DFT results

When a Si atom (bonded to 2 O at 1.63 to 1.69 Å and 1 C at 2.15 Å; 2.6 Å from the defect's centre; 1.5 Å into the amorphous SiO2 from the interface) at interstitial C (charge 0; 0.9 Å into the 4H-SiC from the interface) in a stack of SiO2 on 4H-SiC(1-100) is calculated with r2SCAN ΔSCF on HSE06 geometries (remark: atoms' shifts narrowly missed their lab check; one small model of the interface; includes a wider rearrangement of the stack; atoms move off their sites; the frozen core made Si's shifts 12% too large in test molecules), the Si 2p core-level shift (CLS) referenced to the same atom in the defect-free cell is -0.67 eV.
We ran HSE06 ΔSCF on a Si atom (bonded to 1 H at 1.60 Å and 3 Si at 2.32 to 2.35 Å; bonded to the added H; 6.2 Å into the Si from the interface) at interstitial H (charge +1; 7.0 Å into the Si from the interface) in a stack of Si(001) with an overlayer of SiO2 (remark: atoms' shifts narrowly missed their lab check; one small model of the interface; the frozen core made Si's shifts 12% too large in test molecules) and found that its Si 2p core-level shift (CLS) referenced to the same atom in the defect-free cell is 1.11 eV.
When a Si atom (bonded to 4 O at 1.57 to 1.67 Å; 3.0 Å from the defect's centre; 4.5 Å into the amorphous SiO2 from the electrode's outer plane) at Mg on Si's site (3.2 Å into the amorphous SiO2 from the electrode's outer plane) in a stack of a-SiO2 between two Mo(110) contacts (1.8 extra O/nm²) is calculated with LAK ΔSCF on r2SCAN geometries (remark: atoms' shifts narrowly missed their lab check; one small model of the interface; the stack has a lower, rebuilt form; includes a wider rearrangement of the stack; the frozen core made Si's shifts 12% too large in test molecules), the Si 2p core-level shift (CLS) referenced to the same atom in the defect-free cell is -0.63 eV.
We ran r2SCAN ΔSCF on the gallium–platinum complex (Ga_{Si}–Pt_{Si}) in diamond cubic Si (charge -1, atom: Si with 3 Si at 2.32 to 2.36 Å and 1 Pt at 2.33 Å, 2.3 Å from the defect) (remark: such values missed their lab check; the ground state's spin is unsure; one k-point can split like atoms by about 0.3 eV; the frozen core may make Si's shifts 10 to 20% too large) and found that its ΔE_B(Si 2p) relative to the perfect crystal is -0.93 eV, its initial-state Si 2p binding-energy shift with respect to the pristine crystal is -0.88 eV and its final-state relaxation contribution to the Si 2p BE shift from the perfect-lattice value is -0.05 eV.
We ran r2SCAN ΔSCF on interstitial Ti in 4H-SiC (space group P63mc) (4H polytype, charge +4, atom: Si with 4 C at 1.77 to 2.10 Å and 1 Ti at 2.34 Å, 2.3 Å from the defect) (remark: such values missed their lab check; the frozen core may make Si's shifts 10 to 20% too large) and found that its Si 2p core-level shift relative to the same site in the perfect crystal is 2.29 eV, its Si 2p core-level binding energy shift relative to the average over Si sites in the perfect crystal is 2.30 eV, its initial-state Si 2p binding-energy shift with respect to the corresponding site in the pristine crystal is 2.40 eV and its final-state relaxation contribution to the Si 2p BE shift from the perfect-lattice value at the same site is -0.11 eV.
When a Si atom (bonded to 4 O at 1.58 to 1.77 Å; 2.4 Å from the defect's centre; 5.3 Å into the amorphous SiO2 from the other interface) at interstitial H (charge +1; 5.7 Å into the amorphous SiO2 from the interface) in a stack of amorphous HfO2 on amorphous SiO2 is calculated with PBEsol ΔSCF on HSE06 geometries (remark: atoms' shifts narrowly missed their lab check; one small model of the interface; the frozen core made Si's shifts 12% too large in test molecules), the ΔBE(Si 2p) vs. the interior mean of defect-free amorphous SiO2 is 1.61 eV, the Si 2p binding energy shift due to initial-state effects, relative to the line averaged over the interior of the amorphous SiO2 before the defect is introduced is 1.64 eV and the Si 2p final-state shift, referenced to the mean peak position in the interior of the pristine amorphous SiO2 is -0.03 eV.
We ran r2SCAN ΔSCF on HSE06 geometries on a Si atom (bonded to 3 O at 1.62 to 1.66 Å and 1 Si at 2.44 Å; 1.4 Å from the defect's centre; 5.7 Å into the amorphous SiO2 from the interface) at an O vacancy (charge 0; 5.5 Å into the amorphous SiO2 from the interface) in a stack of SiO2/GaN(1-100) interface (remark: atoms' shifts narrowly missed their lab check; one small model of the interface; the frozen core made Si's shifts 12% too large in test molecules) and found that its ΔBE(Si 2p) vs. the interior mean of defect-free amorphous SiO2 is -0.47 eV.
When the niobium–silicon complex (Nb_{Zr}–Si_{Zr}) in m-ZrO2 (charge +1, atom: Si with 4 O at 1.64 to 1.71 Å, part of the defect) is calculated with r2SCAN ΔSCF (remark: such values missed their lab check; the frozen core may make Si's shifts 10 to 20% too large), the ΔE_B(Si 2p) relative to Si_Zr (q = 0) is 0.03 eV, the Si 2p initial-state CLS vs. Si_Zr (q = 0) is 0.01 eV and the final-state relaxation contribution to the Si 2p BE shift (reference: Si on the Zr sublattice at charge 0) is 0.02 eV.
We ran PBEsol ΔSCF on HSE06 geometries on a Si atom (bonded to 3 N at 1.75 to 1.79 Å and 1 Si at 2.43 Å; 1.5 Å from the defect's centre; 0.5 Å into the amorphous Si3N4 from the interface) at an O vacancy (charge 0; 0.3 Å into the amorphous Si3N4 from the interface) in a stack of SiO2/Si3N4 (remark: atoms' shifts narrowly missed their lab check; one small model of the interface; the frozen core made Si's shifts 12% too large in test molecules) and found that its ΔBE(Si 2p) vs. the interior mean of defect-free amorphous Si3N4 is 0.03 eV, its Si 2p binding energy shift due to initial-state effects, relative to the line averaged over the interior of the amorphous Si3N4 before the defect is introduced is 0.16 eV and its Si 2p final-state shift, referenced to the mean peak position in the interior of the pristine amorphous Si3N4 is -0.13 eV.
When a Si atom (bonded to 3 Si at 2.33 to 2.35 Å; 0.0 Å from the defect's centre; 0.5 Å into the Si0.75Ge0.25 from the interface) at a Si dangling bond (backed by three Si, a centre of the Pb family) (charge -1; 0.5 Å into the Si0.75Ge0.25 from the interface) in a stack of SiO2/strained-Si0.75Ge0.25(110) (in-plane lattice constant of Si) is calculated with PBEsol ΔSCF on HSE06 geometries (remark: atoms' shifts narrowly missed their lab check; one small model of the interface; the frozen core made Si's shifts 12% too large in test molecules), the Si 2p core-level shift (CLS) referenced to the same atom in the defect-free cell is -1.27 eV, the Si 2p chemical shift due to initial-state effects, relative to the same atom in the defect-free system is -0.96 eV and the contribution of final-state screening to the silicon 2p XPS shift compared with the same atom without the defect is -0.31 eV.
When a Si atom (bonded to 1 H at 1.63 Å, 3 Ge at 2.36 to 2.53 Å and 1 Si at 2.37 Å; bonded to the added H; 6.2 Å into the Si0.5Ge0.5 from the Si0.5Ge0.5/SiO2 interface at the channel's upper face) at interstitial H (charge -1; 7.2 Å into the Si0.5Ge0.5 from the Si0.5Ge0.5/SiO2 interface at the channel's upper face) in a stack of HfO2/SiO2 on Si0.5Ge0.5(001) strained to Si is calculated with r2SCAN ΔSCF on HSE06 geometries (remark: atoms' shifts narrowly missed their lab check; one small model of the interface; the alloy is an ordered stand-in; the frozen core made Si's shifts 12% too large in test molecules), the ΔBE(Si 2p) vs. the interior average of defect-free Si0.5Ge0.5 is -0.40 eV.
When a Si atom (bonded to 3 O at 1.61 to 1.64 Å and 1 Si at 2.41 Å; 1.2 Å from the defect's centre; 3.3 Å into the amorphous SiO2 from the interface) at an O vacancy (charge 0; 2.7 Å into the amorphous SiO2 from the interface) in a stack of SiO2/strained-Si0.5Ge0.5(001) (in-plane lattice constant of Si) is calculated with PBEsol ΔSCF on HSE06 geometries (remark: atoms' shifts narrowly missed their lab check; one small model of the interface; the alloy is an ordered stand-in; the frozen core made Si's shifts 12% too large in test molecules), the Si 2p core-level shift (CLS) referenced to the same atom in the defect-free cell is -0.69 eV, the Si 2p chemical shift due to initial-state effects, relative to the same atom in the defect-free system is -0.13 eV and the contribution of final-state screening to the silicon 2p XPS shift compared with the same atom without the defect is -0.56 eV.
We ran PBEsol ΔSCF on HSE06 geometries on a Si atom (bonded to 1 F at 1.61 Å, 2 Ge at 2.34 to 2.35 Å and 1 Si at 2.42 Å; bonded to the added F; 0.7 Å into the Si0.75Ge0.25 from the Si0.75Ge0.25/SiO2 interface at the channel's lower face) at a Si dangling bond (backed by two Ge and one Si) with added F (charge 0; at the Si0.75Ge0.25/SiO2 interface at the channel's lower face) in a stack of HfO2/SiO2 on strained Si0.75Ge0.25(001) with the in-plane lattice constant of Si (remark: atoms' shifts narrowly missed their lab check; one small model of the interface; the alloy is an ordered stand-in; the frozen core made Si's shifts 12% too large in test molecules) and found that its ΔBE(Si 2p) vs. the interior average of defect-free Si0.75Ge0.25 is 0.96 eV, its initial-state part of ΔE_B(Si 2p) w.r.t. the mean E_B of interior sites in Si0.75Ge0.25 with the defect absent is 0.64 eV and its screening contribution to the Si 2p core-level shift, referenced to the average inside the Si0.75Ge0.25 without the defect is 0.32 eV.
When a Si atom (bonded to 4 O at 1.59 to 1.69 Å; 2.5 Å from the defect's centre; 0.9 Å into the amorphous SiO2 from the SiO2/Hf0.5Zr0.5O2 interface nearest the channel's lower face) at interstitial H (charge -1; 1.6 Å into the amorphous Hf0.5Zr0.5O2 from the SiO2/Hf0.5Zr0.5O2 interface nearest the channel's lower face) in a stack of Hf0.5Zr0.5O2/SiO2/(001) Si heterostructure is calculated with PBEsol ΔSCF on HSE06 geometries (remark: atoms' shifts narrowly missed their lab check; one small model of the interface; includes a wider rearrangement of the stack; the frozen core made Si's shifts 12% too large in test molecules; includes this model's interface dipole), the ΔBE(Si 2p) vs. the interior mean of defect-free Si is 3.41 eV, the initial-state Si 2p CLS vs. the mean line of the defect-free Si interior is 1.57 eV and the Si 2p XPS shift, screening part (ref. average peak position inside defect-free silicon) is 1.84 eV.
We ran PBEsol ΔSCF on HSE06 geometries on a Si atom (bonded to 1 O at 1.65 Å and 3 Si at 2.38 to 2.49 Å; 1.3 Å from the defect's centre; 0.4 Å into the Si from the Si/SiO2 interface at the channel's upper face) at an O vacancy (charge 0; 0.1 Å into the amorphous SiO2 from the Si/SiO2 interface at the channel's upper face) in a stack of ZrO2/SiO2/(001) Si heterostructure (remark: atoms' shifts narrowly missed their lab check; one small model of the interface; the frozen core made Si's shifts 12% too large in test molecules) and found that its Si 2p core-level shift (CLS) referenced to the same atom in the defect-free cell is -0.56 eV, its Si 2p chemical shift due to initial-state effects, relative to the same atom in the defect-free system is -0.15 eV and its contribution of final-state screening to the silicon 2p XPS shift compared with the same atom without the defect is -0.41 eV.
When a Si atom (bonded to 1 H at 1.50 Å and 3 O at 1.60 to 1.71 Å; bonded to the added H; 2.6 Å into the amorphous SiO2 from the electrode's outer plane) at H on O's site (2.0 Å into the amorphous SiO2 from the electrode's outer plane) in a stack of TiN(001)/a-SiO2/TiN(001) (+1.7 O/nm²) is calculated with r2SCAN ΔSCF (remark: atoms' shifts narrowly missed their lab check; one small model of the interface; the shift's zero is unsure by a few tenths of an eV; the frozen core made Si's shifts 12% too large in test molecules), the Si 2p core-level shift (CLS) referenced to the average binding energy 3 to 5.5 Å from the metal in amorphous SiO2 with the defect absent is -0.80 eV.
When the silicon–tantalum complex (Si_{Hf}–Ta_{Hf}) in ZrHfO4 (space group Pc, No. 7) (polar orthorhombic phase, Hf and Zr in alternate (001) planes, charge -1, atom: Si with 3 O at 1.73 to 1.79 Å, part of the defect) is calculated with r2SCAN ΔSCF (remark: such values missed their lab check; the frozen core may make Si's shifts 10 to 20% too large), the ΔE_B(Si 2p) relative to Si_Hf (q = 0) is -2.89 eV, the Si 2p initial-state CLS vs. Si_Hf (q = 0) is -2.06 eV and the final-state relaxation contribution to the Si 2p BE shift (reference: Si on the Hf sublattice at charge 0) is -0.83 eV.
We ran HSE06 ΔSCF on a Si atom (bonded to 1 F at 1.59 Å, 1 O at 1.64 Å and 2 Si at 2.34 Å; bonded to the added F; 0.5 Å into the Si from the Si/SiO2 interface at the channel's upper face) at a Si dangling bond (backed by two Si and one O) with added F (charge 0; 0.2 Å into the amorphous SiO2 from the Si/SiO2 interface at the channel's upper face) in a stack of HfO2/SiO2:N/Si(001) (remark: atoms' shifts narrowly missed their lab check; one small model of the interface; the frozen core made Si's shifts 12% too large in test molecules) and found that its Si 2p core-level shift (CLS) referenced to the same atom in the defect-free cell is 0.87 eV.
We ran HSE06 ΔSCF on a Si atom (bonded to 1 O at 1.62 Å, 1 F at 1.66 Å and 2 Si at 2.31 to 2.35 Å; bonded to the added F; 1.1 Å into the Si from the interface) at a regular Si-Si bond with added F (charge +1; 0.9 Å into the Si from the interface) in a stack of Si(001) with an overlayer of Si4O5N2 (remark: atoms' shifts narrowly missed their lab check; one small model of the interface; the frozen core made Si's shifts 12% too large in test molecules) and found that its ΔBE(Si 2p) vs. the interior mean of defect-free Si is 2.55 eV.
When Si on Al's site next to Y on Al's site in wurtzite AlN (space group P63mc) (charge -1, atom: Si with 4 N at 1.80 to 2.26 Å and 1 Al at 2.57 Å, part of the defect) is calculated with PBEsol ΔSCF on r2SCAN geometries (remark: such values missed their lab check; the frozen core may make Si's shifts 10 to 20% too large), the ΔE_B(Si 2p) relative to Si_Al (q = +1) is -2.52 eV.
When a Si atom (bonded to 1 H at 1.53 Å and 3 O at 1.58 to 1.60 Å; bonded to the added H; 3.4 Å into the amorphous SiO2 from the interface) at an O vacancy with added 2 H (charge +2; 1.1 Å into the amorphous SiO2 from the interface) in a stack of amorphous SiO2 on amorphous InGaZnO4 (model 2) is calculated with r2SCAN ΔSCF on HSE06 geometries (remark: atoms' shifts narrowly missed their lab check; one small model of the interface; the frozen core made Si's shifts 12% too large in test molecules), the Si 2p core-level shift (CLS) referenced to the same atom in the defect-free cell is 1.65 eV.
We ran HSE06 ΔSCF on a Si atom (bonded to 1 H at 1.64 Å, 3 Si at 2.33 to 2.34 Å and 1 Ge at 2.56 Å; bonded to the added H; 0.4 Å into the Si0.5Ge0.5 from the interface) at interstitial H (charge -1; 0.5 Å into the Si from the interface) in a stack of pseudomorphic Si0.5Ge0.5/Si(001) (remark: atoms' shifts narrowly missed their lab check; one small model of the interface; the frozen core made Si's shifts 12% too large in test molecules) and found that its ΔBE(Si 2p) vs. the interior average of defect-free Si0.5Ge0.5 is -0.46 eV.
When a Si atom (bonded to 4 O at 1.61 to 1.66 Å; bonded to the added O; 1.7 Å into the amorphous SiO2 from the interface) at interstitial O (charge -2; 0.4 Å into the amorphous SiO2 from the interface) in a stack of a-Al2O3-coated a-SiO2 is calculated with PBEsol ΔSCF on HSE06 geometries (remark: atoms' shifts narrowly missed their lab check; one small model of the interface; includes a wider rearrangement of the stack; atoms move off their sites; a lower structure may be missing; the frozen core made Si's shifts 12% too large in test molecules), the Si 2p core-level shift (CLS) referenced to the same atom in the defect-free cell is -0.76 eV, the Si 2p chemical shift due to initial-state effects, relative to the same atom in the defect-free system is -0.73 eV and the contribution of final-state screening to the silicon 2p XPS shift compared with the same atom without the defect is -0.03 eV.
We ran r2SCAN ΔSCF on the silicon–strontium complex (Si_{Hf}–Sr_{Hf}) in monoclinic HfO2 (space group P21/c, No. 14) (charge -2, atom: Si with 4 O at 1.62 to 1.71 Å, part of the defect) (remark: such values missed their lab check; the frozen core may make Si's shifts 10 to 20% too large) and found that its ΔE_B(Si 2p) relative to Si_Hf (q = 0) is -0.67 eV, its Si 2p initial-state CLS vs. Si_Hf (q = 0) is -0.73 eV and its final-state relaxation contribution to the Si 2p BE shift (reference: Si on the Hf sublattice at charge 0) is 0.06 eV.
We ran PBEsol ΔSCF on r2SCAN geometries on an interstitial iridium atom in beta-Si3N4 (charge +3, atom: Si with 4 N at 1.69 to 1.80 Å, 2.8 Å from the defect) (remark: such values missed their lab check; the frozen core may make Si's shifts 10 to 20% too large) and found that its ΔE_B(Si 2p) relative to the perfect crystal is 1.75 eV.
When a Si atom (bonded to 3 N at 1.76 to 1.86 Å and 1 Si at 2.48 Å; 1.8 Å from the defect's centre; 4.7 Å into the amorphous Si3N4 from the interface at the metal face (0001) of Al0.25Ga0.75N) at an N vacancy (charge -1; 5.3 Å into the amorphous Si3N4 from the interface at the N face (000-1) of Al0.25Ga0.75N) in a stack of Al0.25Ga0.75N capped with Si3N4 on its polar surfaces is calculated with HSE06 ΔSCF (remark: atoms' shifts narrowly missed their lab check; one small model of the interface; the frozen core made Si's shifts 12% too large in test molecules), the Si 2p core-level shift (CLS) referenced to the same atom in the defect-free cell is -2.11 eV.
When a Si atom (bonded to 4 O at 1.58 to 1.69 Å; 3.2 Å from the defect's centre; 1.0 Å into the amorphous SiO2 from the interface) at an O vacancy with added Cl (charge +3; 0.5 Å into the amorphous SiO2 from the interface) in a stack of layer of (100)-oriented o-Hf0.5Zr0.5O2 with an amorphous SiO2 underlayer is calculated with r2SCAN ΔSCF on HSE06 geometries (remark: atoms' shifts narrowly missed their lab check; one small model of the interface; the alloy is an ordered stand-in; the frozen core made Si's shifts 12% too large in test molecules), the ΔBE(Si 2p) vs. the interior mean of defect-free amorphous SiO2 is 1.02 eV.